First-principles data

1. Ta2NbC3 (P-3m1), neutral C vacancy (next to 6 Ta), 24-atom cell, from the pure elements: WC (remark: doubtful: it includes the strain energy of another functional's geometry) defect formation energy 0.90 eV
2. ZrTaB₄ (No. 191), zirconium-site tungsten (W_Zr), 1 in 4: rSCAN electronic density of states near the Fermi level (within about 0.4 eV) 0.275 states/eV per atom
3. SnSi4C5 (P3m1), Ga substituting for Si (site 4 of 4), 1 in 16: GGA-PBEsol energy of substitution 1.82 eV
4. KBe₂BO₃F₂ (No. 155), oxygen-site chlorine (Cl_O), 1 in 12: r2SCAN+D3(BJ) total magnetic moment per cell 1 Bohr magnetons, largest atomic spin magnetic moment 0.122 Bohr magnetons
5. ordered Sn₀.₁Ge₀.₇Si₀.₂ (No. 8), germanium-site arsenic (As_Ge) (site 4 of 7), 1 in 21: GFN1-xTB (tight binding) electronic density of states near the Fermi level (within about 0.4 eV) 0.147 states/eV per atom
6. PbSiC2 (P3m1), neutral Si vacancy (site 1 of 2), 32-atom cell: GGA-PBEsol average nearest-neighbor outward relaxation at the defect site 0.225 Å, maximum atomic displacement in the host lattice 0.388 Å
7. half-Heusler VFeSb(110) surface, 4.0 Å film: GGA-PBEsol (remark: doubtful) WF 4.31 eV
8. Ti₂CoAl₃ (No. 25), aluminum-site gallium (Ga_Al) (site 5 of 6), 8.33% Ga: GGA-PBEsol electronic density of states near the Fermi level (within about 0.4 eV) 0.797 states/eV per atom, spin polarization around the Fermi energy -0.08 %
9. Cs₂ZrF₆ (No. 164): GGA-PBE (remark: doubtful: it includes the strain energy of another functional's geometry) enthalpy of formation -3.42 eV/atom
10. Si₂CO₂ (No. 119), sheet, 2 layers: HSE06@PBE theoretical smallest valence-to-conduction band gap at the same k-point 4.057 eV
11. ordered Cd₀.₅Zn₀.₅Cl₂, sheet: HSE06@PBE theoretical bandgap 5.39 eV
12. GaAl₂As₃, (100) film, about 8 Å thick ({110} on the underlying cubic axes), with Sb for the outermost As: revPBE E_vac − E_VBM 4.56 eV
13. HfAl₄NbC₆ (No. 12): MACE-MPA-0 (machine-learned potential) enthalpy of formation 0.07 eV/atom
14. As₂Te₃ (No. 12): PBE0@PBE (remark: doubtful: the step to a band edge, which was taken from another method's bands, may not hold here) theoretical bandgap 0.96 eV [lab value: band gap = 1.0 eV (monoclinic, 0 K)]
15. Hf₂VSe₆, sheet: MS2 net spin moment 0.14 μB per atom
16. LaSb₂(110) surface (No. 64), 9.0 Å film: GGA-PBE (remark: doubtful) WF 3.24 eV